We ran r²SCAN on ScNiAu$_2$ in I$\bar{4}$m2, No. 119 and found that its bulk modulus is 150 GPa.

When BaPtAsO$_6$ in P312, No. 149 is calculated with r²SCAN, the Curie temperature is 36 K, the mean field temperature is 53 K, the Curie Weiss temperature is 53 K and the magnon bandwidth is 60 meV.

When Sr2Mg3Rh2 in C2/m is calculated with r²SCAN, the states at the Fermi level per eV per atom of its element (Sr 4d) is 0.56 and the states at the Fermi level per eV per atom of its element (Rh 4d) is 0.46.

We ran r²SCAN on Y$_6$AsP$_3$Se$_2$ in C2/m, No. 12 and found that its elastic constant (C44) is 86.0 GPa, its elastic constant (C55) is 52.3 GPa, its elastic constant (C66) is 47.6 GPa, its elastic constant (C15) is 18.3 GPa, its elastic constant (C25) is -9.7 GPa and its elastic constant (C35) is -6.8 GPa.

We ran r2SCAN+rVV10 on BaGe$_2$Te$_4$ in I4/m, No. 87 and found that its mean interband ε2 from 800 to 2500 nm is 6.8.

We ran r2SCAN+U on BaPuF$_6$ in R$\bar{3}$m, No. 166 and found that its energy of formation is -3.94 eV per atom.

When C$_{22}$H$_{18}$ in P$\bar{1}$, No. 2 is calculated with r2SCAN+rVV10, the energy above hull is 203 meV/atom, the cohesive energy is 5.23 eV/atom and the density is 1.32 g/cm³.

When BaPd(SO$_4$)$_2$ in C2/m, No. 12 is calculated with r2SCAN shifted to the HSE06 gap, the refractive index at 589 nm (nearly perpendicular to the bc plane) is 1.60, the refractive index at 589 nm (along b) is 1.74 and the refractive index at 589 nm (at 10° from c) is 1.76.

When Ti$_9$In$_2$Ga in P4/mmm, No. 123 is calculated with r²SCAN, the interband ε2 (3 eV) is 14 and the interband ε2 (5 eV) is 6.1.

We ran r²SCAN on HfIrIn in P-62m and found that its energy of formation is -0.69 eV per atom.

When Y$_6$AgS$_4$ in Cmcm, No. 63 is calculated with r²SCAN, the absorption of a small sphere in water (400 to 700 nm) is 35 μm²/μm³ and the absorption of a small sphere in water (700 to 1350 nm) is 7.1 μm²/μm³.

We ran r²SCAN on Mg8Pt2Ge in C2/m and found that its colour CIELAB (L*) is 84, its colour CIELAB (a*) is 0.00, its colour CIELAB (b*) is 0.00 and its colour CIELAB (C*) is 0.00.